alpha-NaHg, r2SCAN-optimized geometry with lattice parameters c < a < b; r2SCAN with spin–orbit coupling + Boltzmann transport with a constant mean free path (remark: the same calculation in r2SCAN missed its lab check; so anisotropic that a polycrystal's value can lie far from the mean); apparent carrier concentration from the magnitude of the mean Hall coefficient at 295 K 2.71 ×10²² cm⁻³; Hall mobility per nanometre of carrier mean free path (T = 295 K) 1.11 cm2/V·s
LuPtAs (space group P63/mmc), r2SCAN structure; HSE06 + Boltzmann transport with a constant mean free path (remark: the same calculation in r2SCAN missed its lab check; so anisotropic that a polycrystal's value can lie far from the mean); apparent carrier concentration from the magnitude of the mean Hall coefficient at 295 K 1.61 ×10²² cm⁻³; Hall mobility per nanometre of carrier mean free path (T = 295 K) 1.31 cm2/V·s